DFT-HSE06 predicts that CsScBr4 (Pnma) has a calculated smallest valence-to-conduction band separation at the same k-point of 5.37 eV, a calculated band gap with SOC of 5.27 eV, a crystallographic density D_x of 3.11 g/cm3 and an energy above the convex hull of competing phases of 74 meV atom⁻¹.
DFT-r2SCAN gives WAlSi (P3112) a total magnetic moment per atom of 0.00 Bohr magnetons per atom.
DFT-r2SCAN gives Mg2Ga (Pnma) a ratio of the two largest principal plasma energies (smaller/larger) of 0.85, a flat-surface absorptance averaged over the solar spectrum of 24 %, a daylight transmittance at a film thickness of 10 nm of 12 %, a LSPR quality factor −ε′/ε″ (λ = 300 nm) of 2.63, a reflectance at 300 nm of 81 % and a reflectance contrast between polarisations at 300 nm of 3 points.
AMSET without the carriers' screening of phonons (r²SCAN's bands fitted to HSE06's, with spin-orbit coupling) gives AgScTe2 (P3m1) (temperature: 900, bands: hse06, carriers: electrons, doping: 19) a S (AMSET, n_e = 10¹⁹ cm⁻³, T = 900 K) of -534 μV/K, an AMSET-calculated power factor (PF) at 900 K, maximised over electron concentration of 21.4 μW/(cm K²), an AMSET-calculated best-axis power factor (PF) at 900 K, maximized over electron concentration of 29.2 μW/(cm K²), an n-type power factor anisotropy at 900 K (AMSET, best-axis peak over worst-axis value at the same doping) of 4.9 and a maximum n-type thermoelectric figure of merit at 900 K for an assumed κ_L of 1.16.